First-principles data

formula	space group	system	theory	formation energy [eV]
hexagonal ZnTe	P6<sub>3</sub>mc	neutral missing Te atom, Te-rich growth conditions	r2SCAN+rVV10	3.52
tetragonal Al<sub>2</sub>WO<sub>6</sub>	P4<sub>2</sub>/mnm	neutral missing O atom, Wyckoff position 8j (0.3, 0.3, 0.33), O-rich limit	r²SCAN	5.50
1T-NbS<sub>2</sub>	-	neutral missing S atom, S-rich growth conditions	r2SCAN+rVV10	1.92
β-MgMoO<sub>4</sub>	C2/m	neutral missing O atom, Wyckoff position 8j (0.14, 0.36, 0.61), O-rich limit	r²SCAN	4.69
cubic Fe<sub>3</sub>Ge	Fm-3m	neutral missing Fe atom, Fe-rich chemical potential, lattice site 8c, frac. coords. [0.25, 0.25, 0.25]	r²SCAN	0.23
Y<sub>2</sub>Si<sub>3</sub>O<sub>3</sub>N<sub>4</sub> melilite	-	neutral missing O atom, O-rich chemical potential, lattice site 2c, frac. coords. [0, 0.5, 0.82]	r²SCAN	5.60
rhombohedral CdAl<sub>4</sub>Sb<sub>4</sub>S	R3m	neutral missing S atom, S-rich growth conditions	r2SCAN+rVV10	3.45
tetragonal W<sub>2</sub>Fe<sub>5</sub>SiB<sub>2</sub>	P4/mbm	neutral missing B atom, B-rich growth conditions	r²SCAN	1.90
ZrCu12	I4/mmm	neutral Zr vacancy, Zr-rich	r²SCAN	2.95
hexagonal Pt<sub>9</sub>Ga<sub>3</sub>B<sub>4</sub>	P-62c	neutral missing Pt atom, 12i, frac. coords. 0.18 0.73 0.02, μ_Pt at the Pt-rich limit	r²SCAN	1.44
trigonal NiTi<sub>3</sub>S<sub>6</sub>	P-31c	neutral missing S atom, S-rich growth conditions	r²SCAN	2.64
Ba3Ca2Si2N6	C2/c	neutral Ba vacancy, site 8f at 0.06 0.24 0.99, Ba-rich	r²SCAN	4.53
pyrite-type MnS<sub>2</sub>	-	neutral missing S atom, S-rich growth conditions	r²SCAN	1.14
monoclinic Ag<sub>2</sub>ZnSiO<sub>4</sub>	Pc	neutral missing O atom, Wyckoff 2a, (x, y, z) = (0.62, 0.4, 0.71), O-rich chemical potentials	r²SCAN	3.71
inverse perovskite Sr<sub>3</sub>GeO	Pnma	neutral missing Ge atom, Ge-rich growth conditions	r2SCAN+rVV10	3.64
rhombohedral As<sub>2</sub>Te<sub>2</sub>S	R-3m	neutral missing As atom, As-rich growth conditions	r2SCAN+rVV10	1.51
tetragonal CaRh<sub>2</sub>Si<sub>2</sub>	I4/mmm	neutral missing Rh atom, Rh-rich growth conditions	r²SCAN	3.14
orthorhombic NdGaO<sub>3</sub>	Pnma	neutral missing Nd atom, Nd-rich growth conditions	r²SCAN	13.29
α-KErW<sub>2</sub>O<sub>8</sub>	-	neutral missing W atom, W-rich growth conditions	r²SCAN	13.55
triclinic C<sub>4</sub>H<sub>4</sub>O<sub>2</sub>N<sub>2</sub>	P-1	neutral missing H atom, 2i, frac. coords. 0.47 0.54 0.75, μ_H at the H-rich limit	r2SCAN+rVV10	2.23
orthorhombic SrRuO<sub>3</sub>	C222<sub>1</sub>	neutral missing Sr atom, Wyckoff 4a, (x, y, z) = (0.03, 0, 0), Sr-rich chemical potentials	r²SCAN	6.14
Bi2MnTe4	R-3m	neutral Mn vacancy, Mn-rich	r2SCAN+rVV10	1.48
hexagonal Bi<sub>2</sub>Cr<sub>3</sub>O<sub>8</sub>	P6<sub>3</sub>mc	neutral missing O atom, O-rich chemical potential, lattice site 6c, frac. coords. [0.49, 0.51, 0.59]	r2SCAN+U	2.53
Cu2ZnIn2S5	Cm	neutral Cu vacancy, site 2a at 0.2 0 0.2, Cu-rich	r²SCAN	0.32